Relaxed structures from a DFT study of the gas-phase abstraction InCl3 + GeH3 → InCl2 + GeH3Cl

They can include metastable forms and fragments. Learned potentials proposed many of the starting structures.

The products' complex (3 Cl, 1 Ge, 3 H and 1 In atoms, doublet), relaxed in ωB97X-D3(BJ):
8
pbc="F F F"
In 0.88 -0.631 2.182
Cl 0.479 1.602 0.627
Cl 2.482 -1.57 0.731
Cl -1.313 -1.39 1.706
Ge -0.512 0.606 -1.081
H -0.108 1.501 -2.254
H -2.001 0.67 -0.771
H 0.092 -0.788 -1.141

The reactants' complex (3 Cl, 1 Ge, 3 H and 1 In atoms, doublet), relaxed in ωB97X-D3(BJ):
8
pbc="F F F"
In 0.249 -0.134 -1.411
Cl -1.666 -1.337 -1.892
Cl 0.29 2.125 -1.897
Cl 2.254 -1.268 -1.23
Ge -0.237 0.129 1.354
H 0.967 0.932 1.842
H -0.286 -1.32 1.835
H -1.571 0.872 1.4
